Within PBEsol, tetragonal MgNa2SiSe4 (I-42m) is found to have a lowest ω_opt(Γ) (< 0 if imaginary) of 80.10 cm-1, an average ε_∞ of 5.820, an orientationally averaged refractive index in the long-wavelength limit of 2.412 and an optical anisotropy Δn (n_e − n_o) of 0.150.
rhombohedral Al2Ga3AsSb4 (R3m) (under uniaxial strain of -2.4% in the [0001] direction) was studied in PET-MAD-S 1.6 (machine-learned potential), where its atomic volume equals 27.6 A^3/atom.